First-principles data

crystal; space group; case; theory; remark; result; measured
C5TaZr4; I4/mmm; -; DFT-PBEsol; -; "a-axis length 3.267 angstrom; unit cell dimension c 23.07 angstrom; ρ_calc 8.169 g/cc; mean nearest-neighbour distance 2.272 angstrom; shortest nearest-neighbor distance 2.215 angstrom"; -
C2SiW; P3m1; -; DFT-PBEsol; -; "a-axis length 3.092 angstrom; unit cell dimension c 11.09 angstrom"; -
ordered Ga0.5Al0.5N; P3m1; Mg incorporated on the Al sublattice (Mg_Al) (site 2 of 2), 1 of 8 replaced; DFT-r2SCAN; -; "a-axis length 3.156 angstrom; unit cell dimension c 10.25 angstrom; average bond length at the dopant site (4 nearest neighbors) 2.035 angstrom; per-atom volume change ΔV/V0 1.437 %"; -
FeCoPtNi; Pmmm; -; DFT-PBEsol; -; "a-axis length 3.585 angstrom; b-axis lattice constant 3.607 angstrom; unit cell dimension c 3.685 angstrom"; -
CoFe5; Cmmm; -; DFT-PBE; -; "a-axis length 2.833 angstrom; b-axis lattice constant 4.019 angstrom; unit cell dimension c 12.06 angstrom"; -
HfZrSe4; P2/c; -; r2SCAN+D3(BJ); -; "a-axis length 6.184 angstrom; b-axis lattice constant 7.533 angstrom; unit cell dimension c 6.518 angstrom; ρ_calc 6.404 g/cc; mean nearest-neighbour distance 2.667 angstrom; conventional unit-cell parameter β 90.02 degrees"; -
Bi2K; I41/amd; Sr incorporated on the K sublattice (Sr_K), doped with 12.5% strontium and biaxially strained by +3.6% in the (001) plane; DFT-PBEsol; -; a-axis length 6.922 angstrom; -
ScGaO3; Cm; Hg substituting for Sc (6-fold site), 1 in 6; DFT-r2SCAN; -; "a-axis length 11.92 angstrom; b-axis lattice constant 3.120 angstrom; unit cell dimension c 6.506 angstrom; average bond length at the dopant site (6 nearest neighbors) 2.319 angstrom; per-atom volume change ΔV/V0 2.654 %"; -
NiFe; Pmmn; -; DFT-PBEsol; -; "a-axis length 2.504 angstrom; b-axis lattice constant 3.402 angstrom; unit cell dimension c 5.072 angstrom; ρ_calc 8.803 g/cc; mean nearest-neighbour distance 2.434 angstrom; shortest nearest-neighbor distance 2.434 angstrom"; NiFe (tetrataenite, P4/mmm): density 8.28 g/cm³
GaSb; -; -; DFT-PBEsol; -; "a-axis length 6.113 angstrom; ρ_calc 5.567 g/cc; mean nearest-neighbour distance 2.647 angstrom; average nearest-neighbor distance around Sb (CN = 4) 2.647 angstrom"; a = 6.092 Å (zincblende, 298 K), density 5.63 g/cm³ (zincblende, 300 K)
GaP; I-4m2; Sn substituting for Ga, under +2.4% of biaxial strain in the (001) plane, 12.5% Sn; DFT-PBE; -; "a-axis length 3.985 angstrom; unit cell dimension c 5.490 angstrom; average bond length at the dopant site (4 nearest neighbors) 2.556 angstrom; per-atom volume change ΔV/V0 1.809 %"; -
Bi; -; (11-20) slab, roughly 12 angstroms thick; DFT-PBE; -; "a-axis length 4.836 angstrom; b-axis lattice constant 6.664 angstrom; mean nearest-neighbour distance 3.001 angstrom; z_max − z_min of the atomic positions 8.777 angstrom"; -
ordered Cd0.5Zn0.5S0.75Se0.25; Pm; -; DFT-PBE; -; "a-axis length 6.729 angstrom; b-axis lattice constant 4.050 angstrom; unit cell dimension c 7.017 angstrom; conventional unit-cell parameter β 90.03 degrees"; -
LaTe6Y; -; ultrathin sheet; DFT-PBEsol; -; "a-axis length 4.320 angstrom; z_max − z_min of the atomic positions 9.224 angstrom"; -
baddeleyite-type O2Ti; -; -; DFT-PBEsol; -; "a-axis length 4.783 angstrom; b-axis lattice constant 4.864 angstrom; unit cell dimension c 5.004 angstrom; ρ_calc 4.628 g/cc; mean nearest-neighbour distance 1.911 angstrom; conventional unit-cell parameter β 100.0 degrees"; density 4.72 g/cm³ (akaogiite)
ordered Sn0.2Si0.3Ge0.5; Cm; -; DFT-PBE; -; "a-axis length 7.166 angstrom; b-axis lattice constant 4.140 angstrom; unit cell dimension c 17.07 angstrom"; -
ordered MoSe0.75Te1.25; Pm; P incorporated on the Te sublattice (P_Te) (site 2 of 5), dopant: P, 10%; r2SCAN+D3(BJ); -; "a-axis length 6.159 angstrom; b-axis lattice constant 3.388 angstrom; unit cell dimension c 13.41 angstrom; average bond length at the dopant site (3 nearest neighbors) 2.418 angstrom; per-atom volume change ΔV/V0 -2.186 %"; -
GeO7Sc2Si; Cm; -; DFT-PBEsol; doubtful; a-axis length 6.478 angstrom; -
ordered Mg0.8Zn0.2O; C2/m; -; DFT-PBEsol; -; "a-axis length 9.900 angstrom; b-axis lattice constant 2.989 angstrom; unit cell dimension c 7.312 angstrom"; -
B2CS; R3m; -; DFT-PBEsol; -; "a-axis length 2.892 angstrom; unit cell dimension c 14.74 angstrom"; -
ordered Sn0.0625Ge0.9375; Cm; B incorporated on the Ge sublattice (B_Ge) (site 9 of 15), 1 of 30 replaced; DFT-PBE; -; "a-axis length 15.11 angstrom; b-axis lattice constant 4.035 angstrom; unit cell dimension c 14.06 angstrom; average bond length at the dopant site (4 nearest neighbors) 2.168 angstrom; per-atom volume change ΔV/V0 -3.465 %"; -
AlCoFeGa; P4mm; Si incorporated on the Ga sublattice (Si_Ga), 1 of 8 replaced; DFT-PBE; -; "a-axis length 2.869 angstrom; unit cell dimension c 5.713 angstrom; average bond length at the dopant site (8 nearest neighbors) 2.419 angstrom; per-atom volume change ΔV/V0 -0.905 %"; -
PbFCl-type BrGdO; -; Cl incorporated on the Br sublattice (Cl_Br), 1 of 8 replaced; DFT-PBE; -; "a-axis length 3.893 angstrom; unit cell dimension c 9.141 angstrom; average bond length at the dopant site (18 nearest neighbors) 3.799 angstrom; per-atom volume change ΔV/V0 -0.313 %"; -
ordered In0.2Ga0.8As0.6Sb0.4; Cm; -; DFT-PBEsol; -; "a-axis length 13.90 angstrom; b-axis lattice constant 4.201 angstrom; unit cell dimension c 10.28 angstrom; ρ_calc 5.478 g/cc; mean nearest-neighbour distance 2.520 angstrom; conventional unit-cell parameter β 119.4 degrees"; -
Sn3GeSi2N8; Pm; Nb substituting for Sn (site 1 of 3), 1 in 6; DFT-PBE; -; "a-axis length 8.386 angstrom; b-axis lattice constant 3.201 angstrom; unit cell dimension c 8.414 angstrom; average bond length at the dopant site (4 nearest neighbors) 1.988 angstrom; per-atom volume change ΔV/V0 0.326 %"; -
ordered AlP0.25As0.5Sb0.25; Pm; -; DFT-PBE; -; "a-axis length 7.100 angstrom; b-axis lattice constant 4.101 angstrom; unit cell dimension c 7.109 angstrom"; -
SrCaCu2O4; P4/mmm; -; DFT-PBE; -; "a-axis length 3.910 angstrom; unit cell dimension c 6.677 angstrom"; -
HfN3Zr2; Immm; -; DFT-PBE; -; "a-axis length 3.236 angstrom; b-axis lattice constant 4.574 angstrom; unit cell dimension c 9.722 angstrom; ρ_calc 9.302 g/cc; mean nearest-neighbour distance 2.270 angstrom; shortest nearest-neighbor distance 2.253 angstrom"; -
Si4TaTi3; Pmmm; W incorporated on the Ti sublattice (W_Ti) (site 2 of 3), 1 of 12 replaced; DFT-r2SCAN; -; "a-axis length 3.552 angstrom; b-axis lattice constant 4.440 angstrom; unit cell dimension c 7.507 angstrom; average bond length at the dopant site (12 nearest neighbors) 2.772 angstrom; per-atom volume change ΔV/V0 0.164 %"; -
Mo5W; P2/m; Ta incorporated on the W sublattice (Ta_W), dopant: Ta, 25%; DFT-PBEsol; -; "a-axis length 2.721 angstrom; b-axis lattice constant 4.437 angstrom; unit cell dimension c 7.677 angstrom; average bond length at the dopant site (8 nearest neighbors) 2.736 angstrom; per-atom volume change ΔV/V0 0.344 %"; -
MgCdZnO3; P3m1; P substituting for O (next to 3 Cd and 3 Zn), 1 in 12; DFT-PBEsol; -; "a-axis length 3.134 angstrom; unit cell dimension c 7.927 angstrom; average bond length at the dopant site (6 nearest neighbors) 2.392 angstrom; per-atom volume change ΔV/V0 5.260 %"; -
1T-Te2Ti; P-3m1; Bi incorporated on the Te sublattice (Bi_Te), doped with 25% bismuth and biaxially strained by -1.6% in the (0001) plane; rev-vdW-DF2; -; "a-axis length 3.693 angstrom; unit cell dimension c 6.720 angstrom; average bond length at the dopant site (3 nearest neighbors) 2.978 angstrom; per-atom volume change ΔV/V0 1.966 %"; -